DFT results

formula & space group & system & functional & surface formation energy [J/m^2] \\
\hline
Er$_{2}$Au & Pnma, #62 & (010) facet & r2SCAN meta-GGA & 1.26 \\